First-principles data

Task: estimate the r2SCAN result for near-interface Sn_Ga plus H in an a-HfO2/a-InGa3Zn2O8 stack (1.2 Å from interface 1 on the amorphous InGa3Zn2O8 side) (remark: one site in one model; one charge is only metastable; includes a wider rearrangement of the stack; its depth differs with its charge; the same calculation in HSE06 missed its lab check).
Answer: Fermi level above the amorphous InGa3Zn2O8 VBM at which charge states +2 and 0 have equal formation energy 2.78 eV